DFT results

* amorphous Al0.9Si0.1N1.03 on 4H-SiC: dielectric-dependent PBE0 (remark: a learned potential made the glass) theoretical dielectric film band gap (E$_g$) 3.735 eV